{"compound": "ZnSO4", "space_group": "Pnma", "system": "(110) surface, ending in O over O", "method": "r2SCAN", "perpendicular relaxation of the outermost oxygen atoms away from the slab's central plane [Å]": 0.07}
{"compound": "TaPt3(001) slab", "space_group": "Pmmn", "system": "terminated by 2 Pt over TaPt", "method": "r2SCAN", "perpendicular relaxation of the outermost platinum atoms away from the slab's central plane [Å]": -0.10}
{"compound": "Sm3Ir(010) slab", "space_group": "Pnma", "system": "terminated by Sm over SmIr", "method": "r2SCAN", "perpendicular relaxation of the outermost samarium atoms away from the slab's central plane [Å]": -0.17}
{"compound": "MgGa2S4", "space_group": "C2/c", "system": "(100) surface, ending in S over half a plane of S, S, Ga, 2 Ga, half a plane of S and 2 S", "method": "r2SCAN", "perpendicular relaxation of the outermost sulfur atoms away from the slab's central plane [Å]": -0.17}
{"compound": "PbTaS2(10-11) slab", "space_group": "P6_3/mmc", "system": "terminated by half a layer of Pb over S", "method": "r2SCAN", "perpendicular relaxation of the outermost lead atoms away from the slab's central plane [Å]": -0.03}
{"compound": "MgHfN2(100) slab", "space_group": "I4_1/amd", "system": "terminated by MgHfN2 over MgHfN2", "method": "r2SCAN", "perpendicular relaxation of the outermost magnesium atoms away from the slab's central plane [Å]": -0.01, "perpendicular relaxation of the outermost nitrogen atoms away from the slab's central plane [Å]": -0.02, "perpendicular relaxation of the outermost hafnium atoms away from the slab's central plane [Å]": -0.10}
{"compound": "La5Sn3(10-11) slab", "space_group": "P6_3/mcm", "system": "terminated by La over Sn", "method": "r2SCAN", "perpendicular relaxation of the outermost lanthanum atoms away from the slab's central plane [Å]": -0.28}
{"compound": "Y2FeGaC(001) slab", "space_group": "P4/mmm", "system": "terminated by half a layer of FeGa over Y2C", "method": "r2SCAN", "perpendicular relaxation of the outermost iron atoms away from the slab's central plane [Å]": -0.12, "perpendicular relaxation of the outermost gallium atoms away from the slab's central plane [Å]": -0.02}
{"compound": "SrB4O7", "space_group": "Pmn21", "system": "(110) surface, ending in SrO over O", "method": "r2SCAN", "perpendicular relaxation of the outermost strontium atoms away from the slab's central plane [Å]": -0.18, "perpendicular relaxation of the outermost oxygen atoms away from the slab's central plane [Å]": 0.03}
{"compound": "barium tetrafluoroborate(11-1) slab", "space_group": "C2/m", "system": "terminated by 2 F over F", "method": "r2SCAN", "perpendicular relaxation of the outermost fluorine atoms away from the slab's central plane [Å]": -0.05}
{"compound": "aluminum selenite(11-22) slab", "space_group": "P6_3/m", "system": "terminated by O (out of SeO) over 2 O (out of 3 O), SeO, 2 Al (out of Al2SeO), SeO (out of Al2SeO), O (out of 3 O), Se (out of SeO) and 3 O", "method": "r2SCAN", "perpendicular relaxation of the outermost oxygen atoms away from the slab's central plane [Å]": 0.32}
{"compound": "Ag2VO(P2O7)", "space_group": "P2_1/c", "system": "(011) facet, terminated by Ag (out of Ag2O) over half a layer of O, half a layer of O, AgO (out of Ag2O) and O", "method": "r2SCAN+U", "perpendicular relaxation of the outermost silver atoms away from the slab's central plane [Å]": -0.25}